Simulation summary

When hydrogen interstitial in melt-quenched amorphous InGaZnO4 (270 K/ps) (Fermi level at the conduction band minimum, against ½H2) is calculated with DD-PBE0 (remark: a learned potential made the glass; not checked against measurements; some of its traps are shallow in r2SCAN, and may ionise in a larger cell), the standard deviation of the site-dependent formation energy for the charge state q = -1 is 0.46 eV.